{"formula": "a-Al2O3 (7.2 OH/nm²)", "case": "surface Al atom (bonded to 5 O, and to S of the adsorbate; 2.0 Å below the adsorbate-free surface's top heavy atom) beside intact adsorbed EtSH, coverage 0.90 per nm²", "xc": "PBEsol ΔSCF on r2SCAN+rVV10 geometries", "remark": "its lab check passed, but had no case like this; one small patch, and a learned potential made the glass; the surface is metastable, as it has a lower form; its calibration, in a metal, may not carry over", "Al 2p3/2 binding energy (referenced to the vacuum level of the adsorbate-free surface, calibrated to one measured line) [eV]": 79.53}